Calculated properties

- a free-standing (101) film of 6 cation layers cut from tetragonal (P42/nmc) ZrO2, indexed on a 3.6 × 3.6 × 5.2 Å cell, 1×2 cell, bare, doped with 2 Al for Zr and 1 O vacancy per 91 Å² cell, dopants in the second cation layer: r2SCAN+rVV10 (remark: not checked against measurements; includes a move of the O vacancy to the surface) solution energy E$_{sol}$ with respect to α-alumina and monoclinic ZrO$_2$ 0.543 eV per Al, doping-induced change in the vacuum level difference (dopant-side surface minus opposite surface) -0.53 eV